Simulation summary

Task: estimate the r2SCAN (on a learned potential's structures, which DFT didn't relax again where its forces were small, with any size correction from that potential's own relaxations) result for 4H-silicon carbide.
Answer: lowest energy barrier for long-range migration of interstitial Cu 1.64 eV

Task: estimate the r2SCAN (on a learned potential's structures, which DFT didn't relax again where its forces were small, with any size correction from that potential's own relaxations) result for In2Mg10O13 (P-1, no. 2) (ion: Cu, by: interstitial, directions: 1).
Answer: lowest energy barrier for long-range migration of interstitial Cu 4.17 eV